Computed values

Within rMS-RPBEl, the point defect Al(In) (site 6 of 6) in As7GaIn6 (Cm, #8) (1 in 18) (remark: doubtful: it includes the strain energy of another functional's geometry) is found to have a ΔE_sub of -0.52 eV.